First-principles data

compound & space group & case & functional & remark & share of the ballistic conductance (on the undercoordinated atoms) [%] \\
\hline
copper dialuminide & I4/mcm & free-standing [110] nanowire (d = 0.62 nm), 18 atoms per repeat, as Al12Cu6, 300 K, current along the wire, by projection on atomic spheres & DFT-r2SCAN & magnetic here, unlike the bulk, perhaps spuriously; another spin state competes & 84.0 \\
rhodium aluminide & Pm$\bar{3}$m & free-standing [100] nanowire (d = 0.82 nm), 12 atoms per repeat, as Al6Rh6, 300 K, current along the wire, by projection on atomic spheres & DFT-r2SCAN & - & 85.0 \\